crystal, symmetry, method, remark, result
HfNbMoAl, F-43m, DFT-r2SCAN, -, number of electrons in occupied 5d states per Hf atom 3.0; normalized first moment of the occupied Hf 5d projected density of states about EF -2.26 eV; number of electrons in occupied 4d states per Nb atom 4.3; normalized first moment of the occupied Nb 4d projected density of states about EF -2.00 eV; number of electrons in occupied 4d states per Mo atom 5.3; normalized first moment of the occupied Mo 4d projected density of states about EF -1.96 eV
Hf₃Zn₄Al₂, "C2/m, monoclinic", DFT-r2SCAN, -, real part of the dielectric function at 633 nm 3.3; imaginary part of the dielectric constant at a wavelength of 633 nm 18
PSF₃, "P2₁/c, monoclinic", r²SCAN+rVV10 shifted to the HSE06 gap, -, refractive index at 589 nm at 22° to the c axis 1.51; index of refraction at 56° to the a-axis for a wavelength of 589 nm 1.57; refractive index for 589 nm light polarised parallel to the b-axis 1.71
Yb₂Pd₃Ge₅, "Ibam, orthorhombic", DFT-r2SCAN, -, shortest Pd–Ge bond length 2.41 Å; shortest Yb–Ge bond length 3.03 Å
HfNb₂Pd, "P4mm, tetragonal", DFT-r2SCAN, -, Im ε_inter at ħω = 3 eV 15; Im ε_inter at ħω = 5 eV 12
GeSb₂Se₄, "R3m, rhombohedral", r²SCAN+rVV10, -, electron DOS effective mass 0.89 m_0; effective density of states in the conduction band at 300 K 2.1e+19 cm^-3; energy separation to the next conduction band 0.38 eV; mh 0.27 m_0; density-of-states mass md* for holes 1.4 m_0; hole effective density of states (Nv) at 300 K 4.3e+19 cm^-3
C₂₀H₃₆BrCuN₄, "I-4m2, tetragonal", r²SCAN+rVV10 shifted to the HSE06 gap, -, n∞ 1.59; high-frequency dielectric constant ε∞ 2.52; real refractive index (589 nm) 1.61; long-wavelength refractive-index anisotropy 0.021; optical birefringence at 589 nm 0.023; constringence 39
Sc₅PTe₄, "R-3m, rhombohedral", DFT-r2SCAN, -, "CIE 1976 lightness 56; CIELAB a* (+ red, − green) -3; CIELAB b* -7; chroma C* 8"
RbMnZrF7, Cmcm, r²SCAN+U shifted to the HSE06 gap, -, n∞ 1.50; high-frequency dielectric constant ε∞ 2.25; real refractive index (589 nm) 1.51; long-wavelength refractive-index anisotropy 0.007; optical birefringence at 589 nm 0.007; constringence 76
BaMgPF, "P4/nmm, tetragonal", DFT-HSE06, -, theoretical smallest direct gap 2.46 eV; theoretical band gap with SOC 2.43 eV
ZnNiSnO₄, "Imma, orthorhombic", r²SCAN+U, -, CBM effective mass 0.28 m_0
TiTaPt₂, "P4/mmm, tetragonal", DFT-r2SCAN, -, average Bader charge of Ti 1.35 e; average Bader charge of Ta 1.14 e; average Bader charge of Pt -1.24 e
Pr₄CuO₇, "C2/m, monoclinic", DFT-r2SCAN, -, electron DOS effective mass 5.3 m_0; effective density of states in the conduction band at 300 K 3.1e+20 cm^-3; energy of the next same-spin conduction band above the lowest conduction band 1.86 eV; mh 0.79 m_0; density-of-states mass md* for holes 3.0 m_0; hole effective density of states (Nv) at 300 K 1.3e+20 cm^-3
Na₅PaS₅, "C2/m, monoclinic", DFT-r2SCAN, -, electron DOS effective mass 18 m_0; effective density of states in the conduction band at 300 K 1.9e+21 cm^-3; energy separation to the next conduction band 0.03 eV; mh 3.0 m_0; density-of-states mass md* for holes 7.1 m_0; hole effective density of states (Nv) at 300 K 4.7e+20 cm^-3
La₂NiGaSe₅, "Cmc2₁, orthorhombic", DFT-r2SCAN, -, net spin moment 0.00 μ_B/atom
CaNi₄Ga₆, "P-6m2, hexagonal", DFT-r2SCAN, "metallic, and in good metals electrons carry most of the heat", "K/G 2.34; longitudinal wave speed cL 5.09 km/s; transverse acoustic velocity 2.66 km/s; Debye-averaged speed of sound 2.97 km/s; Debye characteristic temperature 362 K; κL,min 0.97 W/(m K)"
Cs2NbCl4F2, I4/mmm, r²SCAN+rVV10, -, electron DOS effective mass 11 m_0; effective density of states in the conduction band at 300 K 9.5e+20 cm^-3; energy of the next same-spin conduction band above the lowest conduction band 0.00 eV; mh 32 m_0; density-of-states mass md* for holes 11 m_0; hole effective density of states (Nv) at 300 K 8.9e+20 cm^-3
K₂Fe₂SeS₃, "P1, triclinic", r²SCAN+rVV10, -, shortest Fe–S bond length 2.22 Å; shortest Fe–Se bond length 2.35 Å; shortest K–S bond length 3.24 Å
Y₃Co₂Ag, "P4/mmm, tetragonal", DFT-r2SCAN, "metallic, and in good metals electrons carry most of the heat", "K/G 1.79; longitudinal wave speed cL 4.43 km/s; transverse acoustic velocity 2.50 km/s; Debye-averaged speed of sound 2.79 km/s; Debye characteristic temperature 301 K; κL,min 0.69 W/(m K)"
LiGd₃SiS₇, "P6₃, hexagonal", DFT-r2SCAN, -, net spin moment 0.58 μ_B/atom
BaIr₂Ga₉, "P6/mmm, hexagonal", DFT-r2SCAN, "metallic, and in good metals electrons carry most of the heat", "K/G 1.79; longitudinal wave speed cL 4.33 km/s; transverse acoustic velocity 2.45 km/s; Debye-averaged speed of sound 2.72 km/s; Debye characteristic temperature 303 K; κL,min 0.72 W/(m K)"
MnCr₂RuO₈, "Cmmm, orthorhombic", r²SCAN+U, -, average volume of manganese atoms by Bader partitioning 6.7 Å³; average volume of chromium atoms by Bader partitioning 7.1 Å³; average volume of ruthenium atoms by Bader partitioning 9.8 Å³; average volume of oxygen atoms by Bader partitioning 10.8 Å³
Cu3(P2O7)2, P-1, DFT-r2SCAN, -, energy above hull (E_hull) 51 meV/atom; cohesive energy per atom 4.84 eV atom⁻¹; crystal density 3.93 g/cc
BaCu₂Ga₅, "Immm, orthorhombic", DFT-r2SCAN, -, Im ε_inter at ħω = 0.5 eV 66; Im ε_inter at ħω = 0.75 eV 52; Im ε_inter at ħω = 1 eV 42; Im ε_inter at ħω = 1.25 eV 36; Im ε_inter at ħω = 1.5 eV 38; Im ε_inter at ħω = 2 eV 29
Tl₂MnSnSe₄, "I-42m, tetragonal", r²SCAN + SOC, -, magneto-crystalline anisotropy energy density K_MCA 0.017 MJ/m³; magnetic anisotropy energy (MAE) 0.023 meV per magnetic atom
Y₃Ti₄O₁₂, "Pnma, orthorhombic", DFT-HSE06, -, theoretical VBM–CBM gap 1.56 eV
SrRh2O4, Pmmn, DFT-r2SCAN, -, average Bader charge of Sr 1.62 e; average Bader charge of Rh 1.30 e; average Bader charge of O -1.06 e
Rh4IrPt7, P-3m1, DFT-r2SCAN, -, real part of the dielectric function at 633 nm -30; imaginary part of the dielectric constant at a wavelength of 633 nm 26
LiInGaCl₅, "C2/c, monoclinic", r²SCAN+rVV10, -, unsigned quadrupole coupling constant (QCC) of In 170 MHz; frequency of the uppermost In NQR line 28.2 MHz; gallium electric field gradient (Vzz) -2.72 ×10²¹ V/m²; (Vxx − Vyy)/Vzz at the Ga site 0.40; unsigned quadrupole coupling constant (QCC) of Ga 11.2 MHz; frequency of the uppermost Ga NQR line 5.76 MHz
In₅GaBi₂, "Pbam, orthorhombic", r²SCAN+rVV10, -, ωp 6.09 eV; rms electron group velocity at EF 9.29 ×10⁵ m/s; ρλ 13.2 ×10⁻¹⁶ Ω m²; smallest principal plasma frequency 5.43 eV; max. plasma freq. 6.76 eV; ρλ product along the best axis 10.6 ×10⁻¹⁶ Ω m²
IrZnGe, "P4/nmm, tetragonal", DFT-r2SCAN, -, elastic modulus c11 241 GPa; elastic modulus c12 97.3 GPa; elastic modulus c13 105 GPa; elastic modulus c33 279 GPa; elastic modulus c44 50.8 GPa; elastic modulus c66 94.2 GPa
CaAuGe, "Pnma, orthorhombic", DFT-r2SCAN, -, Im ε_inter at ħω = 3 eV 16; Im ε_inter at ħω = 5 eV 6.4